{"compound": "Cu₄Zn₂Sn₂Se₇S", "space_group": "P1, triclinic", "system": "at 3 GPa", "method": "r2SCAN-L", "remark": "doubtful: the gap is so narrow that the bands may be crossed or inverted", "computed band gap [eV]": 0.0}
{"compound": "TaGaAl₂", "space_group": "I4/mmm, tetragonal", "method": "HSE06", "elastic constant C33 [GPa]": 310.1, "elastic constant C44 [GPa]": 105.6, "Poisson's ratio (Hill average)": 0.189, "longitudinal speed of sound in a polycrystal [km/s]": 6.051, "transverse speed of sound in a polycrystal [km/s]": 3.749, "elastic Debye temperature [K]": 491.5}
{"compound": "Ag₅Sn", "space_group": "R32, rhombohedral", "method": "PBEsol", "lowest optical phonon at the zone centre (negative if imaginary) [cm⁻¹]": 68.38}
{"compound": "AgNi₂Cu₃", "space_group": "P6/mmm, hexagonal", "method": "HSE12s", "volume [Å³ per atom]": 13}
{"compound": "Mg₂Cu₃S₄Te", "space_group": "R3m, rhombohedral", "system": "+1.5% uniaxial strain along [0001]", "method": "LDA", "volume [Å³ per atom]": 20}
{"compound": "GaO", "space_group": "P6₃mc, hexagonal", "method": "r2SCAN", "density of states within about 0.2 eV of the Fermi level [states/eV per atom]": 0.348, "mean Fermi velocity [10⁵ m/s]": 5.496, "energy relative to the Immm structure [meV/atom]": 634.5}
{"compound": "LiHfNO", "space_group": "Pmmn", "method": "LDA", "remark": "doubtful", "hole mass (harmonic mean over directions) [m_e]": 0.430}
{"compound": "Na₃HCl₂", "space_group": "P3̄m1, trigonal", "method": "r2SCAN+rVV10", "volume [Å³ per atom]": 19}